First-principles data

compound & space group & case & theory & remark & result \\
\hline
MoCl$_5$ adsorbate on tetragonal MoSi$_2$(112) (Si termination) precovered with CH$_3$ at 6.5 nm⁻² & - & 1.24 nm² surface supercell & RPBE//rev-vdW-DF2 & the layer has a lower arrangement that the search missed; may include a further rebuilding of the surface; a rough estimate, and no saddle; the path's top lies elsewhere & energy to press the molecule through the layer, relative to the gas 2.62 eV \\
N vacancy plus F close to the interface between Al$_2$O$_3$ and the (0001) face of Al$_{0.25}$Ga$_{0.75}$N & - & Ga-face Al$_{0.25}$Ga$_{0.75}$N(0001)/Al$_2$O$_3$, interface no. 1, 1.5 Å on the Al$_{0.25}$Ga$_{0.75}$N side & DFT-HSE06 & one site in one model; the defect moves or rebonds away from this site; a lower state of another sort isn't counted; not checked against measurements & binding energy (positive if bound) relative to a free F atom (Fermi level at the VBM of Al0.25Ga0.75N) 2.87 eV \\
elementary step C$_2$H$_4$* → CH$_2$CH* + H* on the Al/Cu-terminated η2-CuAl(001) surface, with cell axes ordered b < c < a & - & - & rev-vdW-DF2 & - & C-H distance in the transition state (breaking bond) 1.92 Å; magnitude of the transition state's imaginary frequency (rigid slab) 581 cm-1; net Bader charge on the adsorbate in the transition state -1.54 e; zero-point correction to the forward barrier -0.17 eV \\
interstitial H atom near the interface of In$_{0.5}$Ga$_{0.5}$As strained in-plane to InP(001) & - & 3.1 Å into the In0.5Ga0.5As from interface 1, bonded to 1 As at charge +1, bonded to 1 Ga at charge -1, Fermi level at the VBM of In0.5Ga0.5As, against H2 molecules & DFT-HSE06 & one site in one model; not checked against measurements & formation energy (charge +1) 0.61 eV; formation energy (charge 0) 1.71 eV; formation energy (charge -1) 2.10 eV \\
Zn$_2$SnO$_4$ (P$_{4122}$) with 25% of the Sn sites occupied by Si (3.1×10²¹ cm⁻³) & - & periodically doped with neutral impurities, r2SCAN cell parameters from before doping, excluding SOC & TASK on r²SCAN geometries & the same calculation in HSE06 missed its lab check; other states lie between the host-like edges & theoretical change in the band gap on doping (between the host-like band edges) 0.051 eV \\
strontium oxide (SrO) & Fm$\bar{3}$m & cleavage on the (211) plane, cleaved between atomic layers 1.05 Å apart, each surface terminated by both Sr and O & PBEsol on rescaled r²SCAN geometries & not checked against measurements & rigid work of separation (both faces together, unrelaxed) 4.83 J/m²; peak traction (in rigid separation, estimated at r2SCAN's peak opening) 22.3 GPa \\
gas-phase dissociative electron attachment e⁻ + YCl2(NEt2) → YCl(NEt2) + Cl⁻ & - & - & ωB97M-V//ωB97X-D3(BJ) & not checked against measurements & thermochemical threshold energy at 0 K 1.87 eV \\
[WO$_2$F$_3$(OH)]³⁻ anion in water & - & spin-1/2, in a distorted octahedral environment & B3LYP-D4/C-PCM with no outer waters & - & O-H bond length of the most positive H 0.969 Å; zero-point energy 58.5 kJ/mol; coordination number of W 6 \\
amorphous Ga-Zn oxide (Ga:Zn = 5:1) & - & O atom (bonded to 3 Ga; 3.07 Å from the defect) at interstitial H (charge +1; as a hydroxyl; nearest metals Ga at 2.4 Å, Ga at 2.4 Å, Ga at 2.6 Å, Zn at 2.7 Å and Zn at 3.1 Å) & HSE06 on r²SCAN geometries & such values missed their lab check; a learned potential made the glass & quadrupole coupling C_Q of ¹⁷O 5.95 MHz \\
the reaction cyclo[CCCHCHCH]* → CCHCHCHC* on Rh(100) & - & - & harmonic transition-state theory on RPBE//rev-vdW-DF2 & - & log10 of the forward rate constant in s⁻¹ (200 °C) 7.2; log10 of the forward rate constant in s⁻¹ (300 °C) 8.5; log10 of the forward rate constant in s⁻¹ (400 °C) 9.3; log10 of the backward rate constant in s⁻¹ (300 °C) 2.4 \\
dissociation of adsorbed CH$_3$N into adsorbed CH$_2$N and H on the Si/Ti-terminated Ti$_5$Si$_3$(0001) surface & - & - & r²SCAN+rVV10//rev-vdW-DF2 & not checked against measurements; run without spin, with rev-vdW-DF2's change with spin added; the program warned about an electronic state & reaction energy (each species adsorbed separately) -0.69 eV \\
(10$\bar{1}$0) face of beta-Si$_3$N$_4$ bearing 4.5 NH$_2$ and 4.5 NH species per square nanometre & - & O atom (in CHO2; bonded to C; accepting an H bond from N) of the adsorbed product of the step NH2* + HCOOH → O2CH* + NH3, adsorbed at an areal density of 0.76/nm² & HSE06 ΔSCF on r²SCAN+rVV10 geometries & its lab check passed, but had no case like this; the product may have lower forms; less sure, as electrons probably drifted into a level that the hole pulls down & core-level O 1s binding energy (from the vacuum level of the adsorbate-free surface, calibrated to one measured line) 536.63 eV \\
one P atom on free-standing monolayer h-BN with a single B vacancy whose 3 rim atoms are replaced by O & - & position: landing site & r²SCAN+rVV10 & within the noise & harmonic wavenumber of the guest with the sheet held still (highest mode) 56 cm-1; harmonic wavenumber of the guest with the sheet held still (2nd highest mode) 44 cm-1; harmonic wavenumber of the guest with the sheet held still (3rd highest mode) 27 cm-1 \\
interstitial Sc atom in organosilicate glass (SiCOH) with CH3:Si = 1:1 & - & q = +1, cell-to-cell mean & r²SCAN+rVV10 on r²SCAN geometries & not checked against measurements; the glass is a bond-switching model; a lower path may be missing; a saddle is unconfirmed; charge or spin leaves the guest in some cells & barrier to migrate 10 Å from its lowest site 4.31 eV \\
Co(CO)$_3$(NO)(ads) → Co(CO)$_3$(ads) + NO(ads) on CoSi(100) (Co/Si termination, Co precoverage 20.5 nm⁻²) & - & 1.17 nm² surface supercell & r²SCAN+rVV10//rev-vdW-DF2 & the same calculation in rev-vdW-DF2 missed its lab check on clean surfaces' barriers; the energy of spin polarization is rev-vdW-DF2's; the slab's lower magnetic state isn't used & energy of the transition state relative to the gas-phase reactant -4.57 eV \\
TiSi2 & Cmcm & He trapped at a vacancy of Si, the lowest of the inequivalent Si sites, He next to 6 Ti and 6 Si & PBEsol on rescaled r²SCAN geometries & not checked against measurements & binding energy of interstitial He to the vacancy (positive if they attract, without zero-point energy) 2.21 eV; binding energy of interstitial He to the vacancy (positive if they attract, with zero-point energy from r2SCAN) 2.27 eV \\